DFT results

DFT-r2SCAN run on TaGe2 [P3212], Pb substituting for Ge, 1 in 18 finished: substitution energy = 1.89 eV
DFT-PBEsol run on In2GaAs3 [#146], substitutional hafnium impurity at the indium site (site 2 of 2), 1/8 substitution finished: substitution energy = 0.43 eV
DFT-HSE06 run on Cu3Au-type PtCu3, substitutional tungsten impurity at the platinum site, 1/8 substitution finished: substitution energy = 3.61 eV
DFT-PBEsol run on V4CrMn3 [P4/mmm], Nb substituting for Cr, 1 in 4 finished: substitution energy = 1.01 eV
BEEF-vdW run on In4Ga3Sb7 [#146], substitutional tellurium impurity at the antimony site (site 2 of 3), 1/14 substitution (remark: doubtful: it includes the strain energy of another functional's geometry) finished: substitution energy = -0.39 eV
PET-OMat-S+D3(BJ) (machine-learned potential) run on ScCo [#221], substitutional titanium impurity at the scandium site, 1/16 substitution finished: substitution energy = -0.10 eV
r²SCAN+SOC run on CaTi2O4 [#63], substitutional aluminum impurity at the titanium site, 1/12 substitution finished: substitution energy = 0.21 eV
DFT-r2SCAN run on BaNi3 [#194], substitutional strontium impurity at the barium site, 1/8 substitution finished: substitution energy = -0.04 eV
PET-OMat-S (machine-learned potential) run on 1T-PtSe2 [#164], substitutional tin impurity at the platinum site, 1/9 substitution (remark: doubtful: it includes the strain energy of another functional's geometry) finished: substitution energy = 0.25 eV
DFT-r2SCAN run on Fr2ZnTe2 [C2/c], As substituting for Te, 1 in 12 finished: substitution energy = 1.93 eV
DFT-r2SCAN run on PtB [R-3m], Cl substituting for B, 1 in 14 finished: substitution energy = 3.49 eV
N12 run on Ge2BiSb3Te8 [#8], substitutional mercury impurity at the antimony site (site 2 of 3), 1/9 substitution (remark: doubtful: it includes the strain energy of another functional's geometry) finished: substitution energy = 0.37 eV
DFT-PBEsol run on NbRh5Si [P4/mmm], Au substituting for Rh (11-fold site), 1 in 20 finished: substitution energy = 0.42 eV
MACE-MPA-0 (machine-learned potential) run on FeCo2Ge2 [Pmma], Zn substituting for Co (11-fold site), 1 in 12 finished: substitution energy = 0.82 eV
DFT-HSE06 run on A15 V3Pd [Pm-3n], Ti substituting for V, 1 in 24 finished: substitution energy = -0.46 eV
DFT-r2SCAN run on IrP2 [#14], substitutional ruthenium impurity at the iridium site, 1/12 substitution finished: substitution energy = 1.01 eV
DFT-r2SCAN run on TaNbCN [#166], substitutional tungsten impurity at the niobium site, 1/8 substitution finished: substitution energy = 2.10 eV
r²SCAN+SOC run on Ag4Zn [#12], substitutional indium impurity at the zinc site, 1/7 substitution (remark: doubtful: it includes the strain energy of another functional's geometry) finished: substitution energy = -0.01 eV
PET-OMAD-S (machine-learned potential) run on Ga2Al3N3P2 [R3m], Ge substituting for P (next to 1 Al and 3 Ga), 1 in 8 finished: substitution energy = 1.27 eV
DFT-HSE06 run on rock-salt ZrC [Fm-3m], Cd substituting for Zr, 1 in 16 (remark: doubtful: it includes the strain energy of another functional's geometry) finished: substitution energy = 7.30 eV
MACE-MPA-0 (machine-learned potential) run on CrWN2 [#8], substitutional niobium impurity at the tungsten site, 1/8 substitution finished: substitution energy = -1.41 eV
r²SCAN+rVV10 run on ramsdellite TiO2, substitutional copper impurity at the titanium site, 1/8 substitution finished: substitution energy = 9.96 eV
DFT-r2SCAN run on Ti2Ni9Sb [#123], substitutional silicon impurity at the antimony site, 1/4 substitution finished: substitution energy = -1.27 eV
DFT (LDA) run on Cr4NiGaS8 [#119], substitutional bismuth impurity at the sulfur site (next to 3 Cr and 1 Ni), 1/16 substitution (remark: doubtful: it includes the strain energy of another functional's geometry) finished: substitution energy = 2.93 eV
DFT-r2SCAN run on Cr3AgO8 [#2], substitutional molybdenum impurity at the chromium site (6-fold site), 1/9 substitution finished: substitution energy = 0.89 eV
rev-vdW-DF2 run on Hf5S6Te4 [#156], substitutional phosphorus impurity at the sulfur site (site 2 of 6), 1/18 substitution finished: substitution energy = 2.48 eV
DFT-PBEsol run on Zr2VSe6, substitutional antimony impurity at the selenium site in a sheet, 1/24 substitution finished: substitution energy = 1.73 eV
DFT-HSE06 run on Zr3W3Al2C4 [#156], substitutional titanium impurity at the zirconium site (site 2 of 3), 1/12 substitution (remark: doubtful: it includes the strain energy of another functional's geometry) finished: substitution energy = -0.07 eV
PET-OMat-S (machine-learned potential) run on Pb3Sn2S2Se3 [#160], substitutional bismuth impurity at the sulfur site (next to 6 Pb), 1/8 substitution finished: substitution energy = 1.93 eV
DFT-r2SCAN run on UAsTe [#129], substitutional phosphorus impurity at the tellurium site, 1/8 substitution (remark: doubtful: it includes the strain energy of another functional's geometry) finished: substitution energy = 0.80 eV
PET-MAD-S 1.6 (machine-learned potential) run on Pt2Si [P31m], Ta substituting for Pt (11-fold site), 1 in 18 finished: substitution energy = 0.28 eV
optB88-vdW run on Sn4SeTe3 [#13], substitutional nitrogen impurity at the selenium site, 1/4 substitution (remark: doubtful: it includes the strain energy of another functional's geometry) finished: substitution energy = 2.52 eV